Relaxed structures from a DFT study of these cases:
- solid Al(hfac)(Me)2; molecular crystal, hypothetical packing copied from the In analogue, an ordered model of a disordered crystal
- gaseous Al(hfac)(Me)2; hypothetical packing copied from the In analogue, an ordered model of a disordered crystal

They can include metastable forms, forms that only their symmetry keeps from distorting, and reference structures, such as a clean host or a free molecule. Many lattices were held, and may come from another functional.

The crystal (AlC7H7O2F6), relaxed in rev-vdW-DF2 with the lattice free:
{"group": "I4_1/a", "origin": 2, "cell": {"a": 20.308, "c": 10.619}, "sites": [["Al", "16f", 0.0674, 0.4491, 0.1526], ["C", "16f", 0.0023, 0.1172, 0.1439], ["C", "16f", 0.0121, 0.3627, 0.7782], ["C", "16f", 0.0215, 0.0712, 0.7483], ["C", "16f", 0.0475, 0.0608, 0.6279], ["C", "16f", 0.0835, 0.0037, 0.6019], ["C", "16f", 0.1172, 0.497, 0.5273], ["C", "16f", 0.1463, 0.4623, 0.0507], ["F", "16f", 0.0314, 0.1776, 0.8382], ["F", "16f", 0.0329, 0.3314, 0.6724], ["F", "16f", 0.0651, 0.371, 0.8539], ["F", "16f", 0.0874, 0.0345, 0.3831], ["F", "16f", 0.1163, 0.4335, 0.5679], ["F", "16f", 0.1811, 0.0161, 0.4817], ["H", "16f", 0.0154, 0.3354, 0.107], ["H", "16f", 0.0243, 0.1266, 0.2372], ["H", "16f", 0.0416, 0.0983, 0.5556], ["H", "16f", 0.0425, 0.1003, 0.0816], ["H", "16f", 0.1343, 0.473, 0.9514], ["H", "16f", 0.1687, 0.0714, 0.1991], ["H", "16f", 0.1757, 0.004, 0.9136], ["O", "16f", 0.0244, 0.032, 0.8415], ["O", "16f", 0.0946, 0.4559, 0.3233]]}

A free molecule (1 Al, 7 C, 6 F, 7 H and 2 O atoms), relaxed in rev-vdW-DF2:
23
pbc="F F F"
H 0.017 0.778 2.703
H 1.603 -2.367 -1.323
H 1.74 -1.586 -2.91
H 0.389 -2.679 -2.578
H -1.71 1.528 -1.976
H -2.024 0.153 -3.05
H -0.672 1.245 -3.386
F 3.241 1.429 1.237
F 2.029 3.122 0.531
F 1.779 2.373 2.581
F -1.421 -2.411 2.507
F -3.104 -1.23 1.726
F -1.908 -0.461 3.401
O 1.062 0.746 -0.467
O -1.01 -0.939 0.031
C 0.018 0.47 1.662
C 0.954 1.01 0.775
C -0.896 -0.492 1.218
C 2.01 2.002 1.293
C -1.852 -1.149 2.229
C 1.022 -1.894 -2.132
C -1.221 0.74 -2.573
Al -0.044 -0.387 -1.498

A free molecule (1 Al, 7 C, 6 F, 7 H and 2 O atoms), relaxed in rev-vdW-DF2:
23
pbc="F F F"
H 0.511 0.657 2.693
H -0.195 1.243 -3.485
H 1.226 0.189 -3.488
H 1.159 1.58 -2.391
H -2.337 -1.618 -2.371
H -1.777 -2.376 -0.868
H -0.92 -2.677 -2.391
F -1.76 3.134 1.106
F -2.966 1.434 1.807
F -1.288 2.168 3.022
F 2.292 -2.449 1.7
F 2.433 -0.695 3.015
F 3.518 -0.724 1.104
O -1.13 0.761 -0.213
O 1.046 -0.868 -0.228
C 0.314 0.404 1.656
C -0.783 0.968 0.995
C 1.158 -0.486 0.982
C -1.707 1.941 1.749
C 2.365 -1.095 1.717
C 0.556 0.769 -2.831
C -1.435 -1.9 -1.802
Al -0.28 -0.36 -1.476
